Calculated properties

Compound; Space group; System; Functional; Remark; Result
V2ZnN; P63/mmc; neutral N-on-Zn antisite, 32-atom cell, from the pure elements; rev-vdW-DF2; doubtful: it includes the strain energy of another functional's geometry; E_f 1.14 eV
trigonal silver fulminate (AgNCO); R3̄; C-site Ge (Ge_C), site fraction 1/6; B1WC; -; "computed largest eigenvalue gap in the neighborhood of the Fermi level 2.543 eV; computed energy gap between occupied and unoccupied states 2.543 eV"